DFT results

[r2SCAN+SOC] MgLaAu4Zn2 (space group R-3m), (10-10) surface, 6.4 Å film: mean density of states in a window of roughly ±0.2 eV centred on EF = 0.426 states/eV per atom
[SG4] Ca2AlF8, (100)-oriented film, roughly 13 angstroms thick, using the ordered phase's crystallographic axes, outermost calcium atoms replaced by magnesium: mean density of states in a window of roughly ±0.2 eV centred on EF = 1.150 states/eV per atom
[vdW-DF3-opt1] Ca4Pd2Au (space group R-3m, rhombohedral), (0001) surface plane, film 8.1 angstroms in thickness: mean density of states in a window of roughly ±0.2 eV centred on EF = 0.630 states/eV per atom
[r2SCAN+D3(BJ)] Zr4AuIn3 (space group P4/mmm, tetragonal): mean density of states in a window of roughly ±0.2 eV centred on EF = 0.631 states/eV per atom
[DFT-LDA] Sr2Zn6Ga3, (10-10)-oriented film, roughly 13 angstroms thick, using the ordered phase's crystallographic axes, outermost gallium atoms replaced by indium: mean density of states in a window of roughly ±0.2 eV centred on EF = 0.393 states/eV per atom
[DFT (PBEsol)] Co2PtNi8 (space group C2/m, monoclinic), (001) surface plane, film 16.1 angstroms in thickness: mean density of states in a window of roughly ±0.2 eV centred on EF = 1.226 states/eV per atom, spin polarisation near the Fermi level = -73.20 %, highest spin magnetic moment among all atomic sites = 2.000 μB
[DFT (r2SCAN)] Sc2Ag2Al (space group Cmmm, orthorhombic), (110) surface plane, film 8.4 angstroms in thickness: mean density of states in a window of roughly ±0.2 eV centred on EF = 0.861 states/eV per atom
[MS1] ScSnO2 (space group R-3m, rhombohedral), (11-20) surface plane, film 4.8 angstroms in thickness: mean density of states in a window of roughly ±0.2 eV centred on EF = 0.158 states/eV per atom